Q: What does LAK give for BaSnPbO3 (space group Cc) (remark: doubtful: it includes the strain energy of another functional's geometry)?
A: The mixing energy relative to BaSn2O3 and BaPb2O3 in the C2/c structure is -14.94 meV atom⁻¹.